Simulation summary

1. ordered GaSb₀.₂₅As₀.₇₅ (space group P-43m): PET-MAD-S 1.6 (machine-learned potential) volume 24.3 Å³ per atom